Computed values

SnTe₅ [C2/m] by r2SCAN+rVV10 → stiffness coefficient c11 29.3 GPa, stiffness coefficient c12 11.5 GPa, stiffness coefficient c13 15.8 GPa, stiffness coefficient c22 63.2 GPa, stiffness coefficient c23 27.3 GPa, stiffness coefficient c33 56.7 GPa
Mn2PdPt9 [P4/mmm] by r²SCAN → N(EF) 0.78 per eV per atom
CeNpN₂Te [I4mm] by r²SCAN → electron DOS effective mass 24 m_e, CB effective density of states at 300 K 3e+21 per cm³, separation between the lowest conduction band and the next one of the same spin 0.00 eV, mh 3.5 m_e, mh* (DOS) 3.4 m_e, NV (300 K) 1.5e+20 per cm³
Ca₂Rh₃Si₅ [C2/c] by r²SCAN → N(EF) 0.28 per eV per atom